Calculations on amorphous Hf65Al35 oxide with r2SCAN+rVV10 (remark: a learned potential made the glass; this method failed its lab check; its conductivities tend to be low) yield a κ_AF at 100 K of 0.365 W/m·K, a κ_AF at 150 K of 0.524 W/m·K, a κ_AF at 200 K of 0.653 W/m·K, a κ_AF at 250 K of 0.752 W/m·K, a κ_AF at 400 K of 0.920 W/m·K and a κ_AF at 500 K of 0.975 W/m·K.